ωB97X-D3(BJ) predicts that the gas-phase protolysis Ru(EtCp)(dmpd) + HI → Ru(dmpd)I + EtCpH (EtCpH: 1-ethylcyclopentadiene, dmpd: 2,4-dimethylpentadienyl) has a new Ru–I bond length in the first product of 2.55 Å, a MBO of the newly formed Ru–I bond in product 1 of 0.96, a Hirshfeld charge of Ru in the first product of 0.33 e, a H-C bond length in the second product (bond formed by the reaction) of 1.11 Å and a Mayer's bond order for the new hydrogen-carbon bond in the second-listed product of 0.92.